Simulation summary

- tetragonal V<sub>4</sub>CrMn in P4/mmm: DFT (LDA) ΔH<sub>f</sub> -0.2 eV atom⁻¹
- monoclinic In<sub>2</sub>Te<sub>2</sub>S<sub>3</sub> in C2/m: HSE06+D3 (remark: doubtful: two programs disagree under rev-vdW-DF2) cell length a 13.30 Å
- ZnBi2 in P6/mmm: DFT (PBEsol) density 9.726 g/cm3, average nearest-neighbor distance 3.167 Å, cell length a 5.426 Å, cell parameter along the c axis 3.236 Å, Zn-site bond length averaged over the 14 nearest neighbours 3.485 Å
- Ca2ScBiO6 in Fm-3m: RS-DDH calculated bandgap 4.6 eV
- Cs2CuIrCl6 in Fm-3m: SevenNet-l3i5 (machine-learned potential) ΔH<sub>f</sub> -1.1 eV atom⁻¹
- Ta4VMn5 in P4/mmm, +2% biaxial strain in the (001) plane, other dimensions held: DFT (r2SCAN) density of states N(E) averaged over approximately E<sub>F</sub> ± 0.2 eV 0.260 states/eV per atom, total energy per atom referenced to zero strain 20.23 meV per atom, avg. in-plane stress (+ = tension) 11.33 GPa
- triclinic C<sub>4</sub>H<sub>5</sub>N<sub>3</sub>O<sub>5</sub> in P-1, -3.6% biaxial (001) strain at constant perpendicular cell length: r2SCAN+D4 (remark: doubtful) conduction-band effective mass 7.03 m_e
- trigonal NbTa<sub>2</sub>SiC<sub>4</sub> in P3m1: PET-MAD-S 1.6 (machine-learned potential) G<sub>Hill</sub> 88.01 GPa, Young's modulus (Voigt–Reuss–Hill average) 231.9 GPa, c<sub>11</sub> 334.0 GPa, c<sub>12</sub> 129.7 GPa, c<sub>13</sub> 165.3 GPa, c<sub>33</sub> 318.6 GPa